Q: What does HSE06 ΔSCF give for an O atom (bonded to 2 Al at 1.83 to 1.89 Å and 1 Ga at 1.91 Å; 2.5 Å from the defect's centre; 1.0 Å into the amorphous Al2O3 from the interface at the Ga face (0001) of Al0.25Ga0.75N) at an O vacancy (charge 0; 3.0 Å into the amorphous Al2O3 from the interface at the Ga face (0001) of Al0.25Ga0.75N) in a stack of Al2O3-on-Al0.25Ga0.75N heterostructure with (0001) substrate orientation (remark: atoms' shifts narrowly missed their lab check; one small model of the interface; the glass has partly ordered)?
A: The core-level O 1s binding-energy shift (relative to the same atom without the defect) is -0.30 eV.

Q: What does r²SCAN ΔSCF give for an O atom (neighbours Zn at 1.93 Å (which has 4 O), Zn at 2.00 Å (3 O), In at 2.15 Å (5 O), Zn at 2.45 Å (6 O); 2.92 Å from the defect) at interstitial H (charge -1; as H on metal; nearest metals Zn at 1.6 Å, Zn at 1.8 Å, Zn at 2.5 Å, In at 2.9 Å and Zn at 3.3 Å) in amorphous indium zinc oxide with an atomic In:Zn ratio of 1:2 (remark: not checked against measurements; a learned potential made the glass; usually not the lowest form at this charge; without the cell's charged background, about 0.2 eV higher per unit of positive charge)?
A: The core-level O 1s binding-energy shift (relative to its element's mean in the defect-free film) is -0.25 eV.

Task: estimate the LAK ΔSCF on r²SCAN geometries result for an O atom (neighbours In at 2.09 Å (which has 5 O), In at 2.14 Å (6 O), In at 2.20 Å (6 O), In at 2.31 Å (6 O)) in amorphous indium gallium oxide with an atomic In:Ga ratio of 3:1 (sample 8, generated by quenching, no defect introduced) (remark: not checked against measurements; a learned potential made the glass).
Answer: core-level O 1s binding-energy shift (relative to its element's mean in the defect-free film) 0.07 eV

Q: What does LAK ΔSCF on r²SCAN geometries give for an O atom (neighbours Ga at 1.81 Å (which has 4 O), Zn at 1.96 Å (5 O), In at 2.11 Å (6 O)) in a-In–Ga–Zn–O with cation ratio In:Ga:Zn = 1:3:6 (sample 6, generated by quenching, no defect introduced) (remark: not checked against measurements; a learned potential made the glass)?
A: The core-level O 1s binding-energy shift (relative to its element's mean in the defect-free film) is -0.34 eV.

Task: estimate the PBEsol ΔSCF on HSE06 geometries result for an O atom (bonded to 1 H at 0.97 Å and 3 Zr at 2.18 to 2.31 Å; bonded to the added H; 4.0 Å into the amorphous ZrO2 from the interface) at interstitial H (charge +1; 4.1 Å into the amorphous ZrO2 from the interface) in a stack of a-ZrO2-coated a-Al2O3 (remark: atoms' shifts narrowly missed their lab check; one small model of the interface).
Answer: core-level O 1s binding-energy shift (relative to the same atom without the defect) 2.19 eV, initial-state part of the O 1s shift (relative to the same atom without the defect) 1.37 eV and final-state (screening) part of the O 1s shift (relative to the same atom without the defect) 0.82 eV

Task: estimate the r²SCAN ΔSCF result for an O atom (neighbours Ga at 1.83 Å (which has 4 O), Ga at 1.93 Å (5 O), In at 2.30 Å (5 O), In at 2.58 Å (7 O)) in a-In–Ga–Zn–O with cation ratio In:Ga:Zn = 2:1:2 (sample 5, generated by quenching, no defect introduced) (remark: not checked against measurements; a learned potential made the glass).
Answer: core-level O 1s binding-energy shift (relative to its element's mean in the defect-free film) 0.37 eV

Q: What does HSE06 ΔSCF give for an O atom (bonded to 1 H at 1.00 Å and 2 Al at 1.78 to 1.86 Å; bonded to the added H; 1.9 Å into the amorphous Al2O3 from the interface) at an O vacancy with added 2 H (charge +4; 0.4 Å into the amorphous Al2O3 from the interface) in a stack of a-Al2O3-coated a-InGa3Zn2O8 (remark: atoms' shifts narrowly missed their lab check; one small model of the interface; includes a wider rearrangement of the stack; an unsure alignment; the passivant doesn't stay bonded at the defect)?
A: The core-level O 1s binding-energy shift (relative to the mean line inside the amorphous Al2O3 without the defect) is 2.41 eV.

Task: estimate the r²SCAN ΔSCF result for a nearest-neighbor Hf_Ga–Zn_Ga pair in monoclinic gallium sesquioxide (charge 0, on the Ga site with 6 O at 1.94 to 2.07 Å, atom: O with 1 Ga at 1.83 Å, 1 Hf at 1.97 Å and 1 Zn at 2.09 Å, 2.0 Å from the defect) (remark: such values missed their lab check).
Answer: core-level O 1s binding-energy shift (relative to the same site in the perfect crystal) -0.04 eV, core-level O 1s binding-energy shift (relative to the mean over O's sites in the perfect crystal) -0.27 eV, initial-state part of the O 1s shift (relative to the same site in the perfect crystal) 0.00 eV and final-state (screening) part of the O 1s shift (relative to the same site in the perfect crystal) -0.04 eV

Q: What does RPBE ΔSCF on r²SCAN+rVV10 geometries give for an O atom (in OH; bonded to H, and to 2 Al of the surface) of the adsorbed product of the step H2O → OH* + H* (H2O dissociates at a bond to H) on clean Al(111) (adsorbed at an areal density of 0.91/nm²) (remark: not checked against measurements; the product may have lower forms)?
A: The core-level O 1s binding-energy shift (relative to O bonded to 2 H in gaseous H2O, after adding the adsorbate-free surface's work function) is -4.01 eV.

Q: What does LAK ΔSCF on r²SCAN geometries give for an O atom (neighbours Ga at 1.86 Å (which has 4 O), Ga at 1.91 Å (5 O), In at 2.17 Å (5 O)) in a-In–Ga–Zn–O with cation ratio In:Ga:Zn = 1:4:1 (sample 3, generated by quenching, no defect introduced) (remark: not checked against measurements; a learned potential made the glass)?
A: The core-level O 1s binding-energy shift (relative to its element's mean in the defect-free film) is -0.36 eV.

Q: What does HSE06 ΔSCF on r²SCAN+rVV10 geometries give for an O atom (in F2HOTi; bonded to H and Ti, and to Ti of the surface; donating an H bond to O) of the adsorbed product of the step O-TiF3* + H2O → O-TiF2(OH)* + HF (earlier: TiF4 binds at O-H and loses F as HF) on OH-terminated anatase TiO2(001) (4.7 terminal OH nm⁻²) (adsorbed at an areal density of 0.78/nm²) (remark: not checked against measurements; the real surface's full reconstruction is left out; the product may have lower forms)?
A: The core-level O 1s binding-energy shift (relative to O bonded to 2 H in gaseous H2O) is -3.09 eV.

Q: What does LAK ΔSCF on r²SCAN geometries give for an O atom (neighbours In at 2.09 Å (which has 6 O), In at 2.10 Å (5 O), In at 2.22 Å (5 O); 2.62 Å from the defect) at an O vacancy holding one H (charge -1; as H on metal; the missing O was bonded to 3 In and 1 Zn; nearest metals In at 2.0 Å, In at 2.0 Å, Zn at 2.3 Å, In at 2.7 Å and Zn at 3.2 Å) in a-In–Ga–Zn–O with cation ratio In:Ga:Zn = 4:2:3 (remark: not checked against measurements; a learned potential made the glass; it may ionize in a larger cell; metals trap two of the electrons, and in HSE06 such forms are almost never as stable as charge +1; without the cell's charged background, about 0.2 eV higher per unit of positive charge)?
A: The core-level O 1s binding-energy shift (relative to its element's mean in the defect-free film) is -1.27 eV.